DFT results

non-crystalline In–Ga–Zn oxide with [In]:[Ga]:[Zn] = 1:1:2, O atom (bonded to 1 Ga and 3 Zn; 3.01 Å from the defect) at an O vacancy holding two H (charge +2; as one H on metal and a hydroxyl; the missing O was bonded to 1 In, 1 Ga and 2 Zn; nearest metals Zn at 2.0 Å, Zn at 2.0 Å, In at 2.2 Å, Ga at 2.4 Å and Zn at 3.4 Å) by r2SCAN (remark: such values missed their lab check; a learned potential made the glass) => quadrupole coupling C_Q of ¹⁷O 3.40 MHz, field-gradient asymmetry η 0.69
non-crystalline In–Ga–Zn oxide with [In]:[Ga]:[Zn] = 1:4:1, O atom (bonded to 2 Ga and 2 Zn; 3.79 Å from the defect) at an O vacancy holding two H (charge +2; as one H on metal and a hydroxyl; the missing O was bonded to 3 Ga and 1 Zn; nearest metals Ga at 1.8 Å, Ga at 2.0 Å, Ga at 2.4 Å, Zn at 2.7 Å and Ga at 3.5 Å) by r2SCAN (remark: such values missed their lab check; a learned potential made the glass) => quadrupole coupling C_Q of ¹⁷O -2.25 MHz, field-gradient asymmetry η 0.77
amorphous Ga-Zn-O with Ga:Zn = 1:2, O atom (bonded to 1 Ga and 3 Zn; 3.04 Å from the defect) at interstitial H (charge -1; as H on metal; nearest metals Zn at 1.7 Å, Zn at 1.8 Å, Zn at 2.7 Å, Zn at 3.0 Å and Zn at 3.3 Å) by r2SCAN (remark: such values missed their lab check; a learned potential made the glass; usually not the lowest form at this charge; includes a lasting rearrangement of the glass; the sign means little, as η is near 1) => quadrupole coupling C_Q of ¹⁷O 3.37 MHz, field-gradient asymmetry η 0.94
non-crystalline InGaZnO4, O atom (bonded to 1 In and 2 Ga; 3.58 Å from the defect) at an O vacancy holding one H (charge -1; as H on metal; the missing O was bonded to 1 In and 2 Ga; nearest metals Ga at 1.7 Å, Ga at 1.8 Å, In at 2.4 Å, Zn at 2.8 Å and Zn at 3.2 Å) by LAK on r²SCAN geometries (remark: such values missed their lab check; a learned potential made the glass; metals trap two of the electrons, and in HSE06 such forms are almost never as stable as charge +1) => quadrupole coupling C_Q of ¹⁷O 5.64 MHz
amorphous In-Ga-Zn oxide (In:Ga:Zn = 2:3:1), O atom (bonded to 1 In and 2 Ga; 3.83 Å from the defect) at an O vacancy holding one H (charge +1; as H on metal; the missing O was bonded to 2 In and 2 Ga; nearest metals Ga at 1.9 Å, Ga at 2.2 Å, In at 2.4 Å, In at 2.4 Å and Zn at 3.5 Å) by r2SCAN (remark: such values missed their lab check; a learned potential made the glass) => quadrupole coupling C_Q of ¹⁷O 5.87 MHz, field-gradient asymmetry η 0.45
amorphous Ga-Zn-O with Ga:Zn = 1:5, O atom (bonded to 1 Ga and 3 Zn; 3.23 Å from the defect) at an O vacancy holding two H (charge +2; as one H on metal and a hydroxyl; the missing O was bonded to 4 Zn; nearest metals Zn at 1.9 Å, Zn at 2.0 Å, Zn at 2.4 Å, Zn at 2.7 Å and Zn at 3.5 Å) by LAK on r²SCAN geometries (remark: such values missed their lab check; a learned potential made the glass) => quadrupole coupling C_Q of ¹⁷O 1.54 MHz
amorphous In-Ga-O with In:Ga = 3:1, O atom (bonded to 3 In and 1 Ga at 1.83 to 2.30 Å), defect-free quenched configuration #6 by LAK on r²SCAN geometries (remark: such values missed their lab check; a learned potential made the glass) => quadrupole coupling C_Q of ¹⁷O -2.50 MHz
amorphous In-Ga-O with In:Ga = 1:5, O atom (bonded to 3 Ga at 1.83 to 2.01 Å), defect-free quenched configuration #3 by LAK on r²SCAN geometries (remark: such values missed their lab check; a learned potential made the glass) => quadrupole coupling C_Q of ¹⁷O 4.88 MHz
amorphous In-Ga-Zn oxide (In:Ga:Zn = 3:2:1), O atom (bonded to 1 In and 2 Ga; 3.47 Å from the defect) at an O vacancy (charge +2; the missing O was bonded to 1 In and 2 Ga; nearest metals In at 2.2 Å, Ga at 2.4 Å, Ga at 3.2 Å, In at 3.7 Å and Ga at 3.8 Å) by HSE06 on r²SCAN geometries (remark: such values missed their lab check; a learned potential made the glass) => quadrupole coupling C_Q of ¹⁷O 5.54 MHz
amorphous In-Ga-Zn oxide (In:Ga:Zn = 1:1:4), O atom (bonded to 4 Zn; 3.71 Å from the defect) at an O vacancy holding one H (charge -1; as H on metal; the missing O was bonded to 1 Ga and 2 Zn; nearest metals Ga at 1.6 Å, Zn at 1.7 Å, Zn at 2.3 Å, Zn at 3.1 Å and Zn at 3.2 Å) by r2SCAN (remark: such values missed their lab check; a learned potential made the glass; metals trap two of the electrons, and in HSE06 such forms are almost never as stable as charge +1) => quadrupole coupling C_Q of ¹⁷O -2.21 MHz, field-gradient asymmetry η 0.54
amorphous In-Zn-O with In:Zn = 2:1, O atom (neighbours Zn at 1.96 Å (which has 4 O), In at 2.18 Å (5 O), In at 2.19 Å (6 O), In at 2.20 Å (5 O); 2.42 Å from the defect) at an O vacancy (charge +2; the missing O was bonded to 2 In and 2 Zn; nearest metals Zn at 2.1 Å, In at 2.4 Å, Zn at 2.5 Å, In at 2.7 Å and In at 3.2 Å) by LAK on r²SCAN geometries (remark: such values missed their lab check; a learned potential made the glass) => quadrupole coupling C_Q of ¹⁷O 1.81 MHz, field-gradient asymmetry η 0.86
non-crystalline In–Ga–Zn oxide with [In]:[Ga]:[Zn] = 3:1:1, O atom (bonded to 1 In, 1 Ga and 2 Zn; to 1 In, 1 Ga and 1 Zn without the defect; 3.18 Å from the defect) at interstitial H (charge +1; as a hydroxyl; nearest metals Ga at 2.4 Å, In at 2.6 Å, In at 2.7 Å, Zn at 2.8 Å and In at 3.0 Å) by r2SCAN (remark: such values missed their lab check; a learned potential made the glass) => quadrupole coupling C_Q of ¹⁷O -3.92 MHz, field-gradient asymmetry η 0.59
amorphous In-Zn oxide (In:Zn = 1:2), O atom (bonded to 1 In and 3 Zn; to 1 In and 4 Zn without the defect; 3.60 Å from the defect) at interstitial H (charge -1; as a hydroxyl; nearest metals Zn at 2.4 Å, Zn at 2.5 Å, Zn at 2.5 Å, Zn at 2.5 Å and In at 3.1 Å) by LAK on r²SCAN geometries (remark: such values missed their lab check; a learned potential made the glass; it may ionize in a larger cell; metals trap two of the electrons, and in HSE06 such forms are almost never as stable as charge +1; includes a lasting rearrangement of the glass) => quadrupole coupling C_Q of ¹⁷O -1.99 MHz
non-crystalline In–Ga–Zn oxide with [In]:[Ga]:[Zn] = 4:1:1, O atom (bonded to 1 In, 1 Ga and 1 Zn; to 2 In, 1 Ga and 1 Zn without the defect; 1.89 Å from the defect) at interstitial H (charge -1; as a hydroxyl; nearest metals In at 2.4 Å, Ga at 2.5 Å, In at 2.5 Å, In at 2.6 Å and Zn at 2.7 Å) by HSE06 on r²SCAN geometries (remark: such values missed their lab check; a learned potential made the glass; it may ionize in a larger cell; metals trap two of the electrons, and in HSE06 such forms are almost never as stable as charge +1; includes a lasting rearrangement of the glass) => quadrupole coupling C_Q of ¹⁷O 4.67 MHz
amorphous Ga-Zn-O with Ga:Zn = 5:1, O atom (bonded to 2 Ga and 1 Zn; to 3 Ga and 1 Zn without the defect; 3.12 Å from the defect) at interstitial H (charge +1; as a hydroxyl; nearest metals Ga at 2.4 Å, Ga at 2.5 Å, Ga at 2.7 Å, Ga at 3.1 Å and Ga at 3.4 Å) by HSE06 on r²SCAN geometries (remark: such values missed their lab check; a learned potential made the glass; includes a lasting rearrangement of the glass) => quadrupole coupling C_Q of ¹⁷O 5.21 MHz
non-crystalline In–Ga–Zn oxide with [In]:[Ga]:[Zn] = 1:3:2, O atom (bonded to 1 In and 2 Zn at 1.83 to 2.08 Å), defect-free quenched configuration #8 by r²SCAN with semicore states (remark: such values missed their lab check; a learned potential made the glass) => quadrupole coupling C_Q of ¹⁷O 5.21 MHz
non-crystalline In–Ga–Zn oxide with [In]:[Ga]:[Zn] = 2:1:2, O atom (bonded to 1 Ga and 3 Zn; 3.65 Å from the defect) at interstitial H (charge -1; as H on metal; nearest metals Zn at 1.7 Å, Zn at 1.7 Å, In at 3.2 Å, In at 3.2 Å and Zn at 3.5 Å) by r2SCAN (remark: such values missed their lab check; a learned potential made the glass; usually not the lowest form at this charge; the sign means little, as η is near 1) => quadrupole coupling C_Q of ¹⁷O -2.97 MHz, field-gradient asymmetry η 0.95
amorphous In-Zn-O with In:Zn = 1:5, O atom (bonded to 2 In and 2 Zn; 3.15 Å from the defect) at an O vacancy (charge 0; the missing O was bonded to 1 In and 3 Zn; nearest metals Zn at 1.7 Å, Zn at 1.7 Å, Zn at 1.7 Å, In at 2.5 Å and In at 3.4 Å) by LAK on r²SCAN geometries (remark: such values missed their lab check; a learned potential made the glass) => quadrupole coupling C_Q of ¹⁷O -1.97 MHz
amorphous In-Ga-O with In:Ga = 1:2, O atom (bonded to 1 In and 2 Ga; 3.03 Å from the defect) at interstitial H (charge -1; as H on metal; nearest metals Ga at 1.7 Å, In at 1.9 Å, Ga at 3.1 Å, Ga at 3.2 Å and In at 3.2 Å) by r2SCAN (remark: such values missed their lab check; a learned potential made the glass; usually not the lowest form at this charge; includes a lasting rearrangement of the glass) => quadrupole coupling C_Q of ¹⁷O 4.39 MHz, field-gradient asymmetry η 0.80
amorphous In-Ga-Zn oxide (In:Ga:Zn = 10:1:1), O atom (bonded to 4 In; 3.87 Å from the defect) at an O vacancy holding two H (charge 0; as two H on metals; the missing O was bonded to 3 In and 1 Ga; nearest metals Ga at 1.8 Å, In at 2.3 Å, In at 2.4 Å, In at 2.5 Å and In at 3.6 Å) by LAK on r²SCAN geometries (remark: such values missed their lab check; a learned potential made the glass; includes a lasting rearrangement of the glass) => quadrupole coupling C_Q of ¹⁷O -2.48 MHz
amorphous Ga-Zn-O with Ga:Zn = 2:1, O atom (bonded to 2 Ga and 2 Zn at 1.81 to 2.31 Å), defect-free quenched configuration #3 by LAK on r²SCAN geometries (remark: such values missed their lab check; a learned potential made the glass) => quadrupole coupling C_Q of ¹⁷O 3.73 MHz
non-crystalline Ga2O3, O atom (bonded to 3 Ga; 3.14 Å from the defect) at interstitial H (charge -1; as a hydroxyl; nearest metals Ga at 2.4 Å, Ga at 2.5 Å, Ga at 2.7 Å, Ga at 2.7 Å and Ga at 2.8 Å) by HSE06 on r²SCAN geometries (remark: such values missed their lab check; a learned potential made the glass; metals trap two of the electrons) => quadrupole coupling C_Q of ¹⁷O 5.72 MHz
amorphous In-Ga-O with In:Ga = 2:1, O atom (bonded to 2 In and 2 Ga; 2.67 Å from the defect) at an O vacancy (charge 0; the missing O was bonded to 2 In and 1 Ga; nearest metals Ga at 1.6 Å, In at 2.0 Å, In at 2.6 Å, In at 3.1 Å and In at 3.4 Å) by r2SCAN (remark: such values missed their lab check; a learned potential made the glass; the sign means little, as η is near 1) => quadrupole coupling C_Q of ¹⁷O 2.08 MHz, field-gradient asymmetry η 0.94
amorphous In-Zn-O with In:Zn = 5:1, O atom (bonded to 3 In; 3.52 Å from the defect) at an O vacancy holding two H (charge +2; as one H on metal and a hydroxyl; the missing O was bonded to 3 In; nearest metals In at 2.0 Å, In at 2.1 Å, In at 2.3 Å, Zn at 3.4 Å and In at 3.6 Å) by LAK on r²SCAN geometries (remark: such values missed their lab check; a learned potential made the glass) => quadrupole coupling C_Q of ¹⁷O 3.41 MHz
amorphous In-Zn-O with In:Zn = 1:1, O atom (bonded to 1 In and 3 Zn; 3.32 Å from the defect) at an O vacancy holding one H (charge +1; as H on metal; the missing O was bonded to 1 In and 2 Zn; nearest metals Zn at 1.7 Å, Zn at 1.9 Å, In at 2.2 Å, Zn at 3.3 Å and Zn at 3.5 Å) by HSE06 on r²SCAN geometries (remark: such values missed their lab check; a learned potential made the glass; the sign means little, as η is near 1) => quadrupole coupling C_Q of ¹⁷O -2.34 MHz
amorphous In-Ga-O with In:Ga = 1:1, O atom (bonded to 3 In and 1 Ga; to 3 In without the defect; 2.24 Å from the defect) at an O vacancy with one H 2.1 Å away (charge -1; as H on metal; the missing O was bonded to 2 In and 1 Ga; the metals nearest to the vacant site are Ga at 1.6 Å, In at 2.0 Å, In at 2.2 Å, In at 3.7 Å and Ga at 3.7 Å) by r2SCAN (remark: such values missed their lab check; a learned potential made the glass; it may ionize in a larger cell; metals trap two of the electrons, and in HSE06 such forms are almost never as stable as charge +1) => quadrupole coupling C_Q of ¹⁷O 2.57 MHz, field-gradient asymmetry η 0.39
non-crystalline In2O3, O atom (bonded to 4 In at 2.16 to 2.24 Å), defect-free quenched configuration #5 by LAK on r²SCAN geometries (remark: such values missed their lab check; a learned potential made the glass) => quadrupole coupling C_Q of ¹⁷O 1.89 MHz
non-crystalline In–Ga–Zn oxide with [In]:[Ga]:[Zn] = 2:1:1, O atom (bonded to 1 In, 1 Ga and 1 Zn; 3.13 Å from the defect) at interstitial H (charge +1; as a hydroxyl; nearest metals Ga at 2.3 Å, In at 2.6 Å, In at 2.8 Å, Ga at 3.1 Å and In at 3.2 Å) by HSE06 on r²SCAN geometries (remark: such values missed their lab check; a learned potential made the glass; includes a lasting rearrangement of the glass) => quadrupole coupling C_Q of ¹⁷O 5.18 MHz
non-crystalline In–Ga–Zn oxide with [In]:[Ga]:[Zn] = 4:2:3, O atom (neighbours Ga at 1.94 Å (which has 3 O), Zn at 2.03 Å (4 O), In at 2.19 Å (5 O), In at 2.25 Å (6 O); 3.37 Å from the defect) at an O vacancy holding one H (charge -1; as H on metal; the missing O was bonded to 1 In, 1 Ga and 2 Zn; nearest metals Zn at 1.6 Å, Ga at 1.7 Å, Zn at 2.0 Å, In at 2.6 Å and Zn at 3.2 Å) by r2SCAN (remark: such values missed their lab check; a learned potential made the glass; it may ionize in a larger cell; metals trap two of the electrons, and in HSE06 such forms are almost never as stable as charge +1; the sign means little, as η is near 1) => quadrupole coupling C_Q of ¹⁷O 1.95 MHz, field-gradient asymmetry η 0.96
amorphous Ga-Zn-O with Ga:Zn = 1:1, O atom (bonded to 4 Zn; 3.58 Å from the defect) at an O vacancy (charge +2; the missing O was bonded to 1 Ga and 2 Zn; nearest metals Ga at 2.3 Å, Zn at 2.4 Å, Zn at 2.9 Å, Ga at 2.9 Å and Ga at 3.1 Å) by r2SCAN (remark: such values missed their lab check; a learned potential made the glass) => quadrupole coupling C_Q of ¹⁷O 1.85 MHz, field-gradient asymmetry η 0.42
amorphous In-Zn-O with In:Zn = 1:3, O atom (bonded to 2 In and 2 Zn at 2.02 to 2.41 Å), defect-free quenched configuration #5 by LAK on r²SCAN geometries (remark: such values missed their lab check; a learned potential made the glass; the sign means little, as η is near 1) => quadrupole coupling C_Q of ¹⁷O 2.61 MHz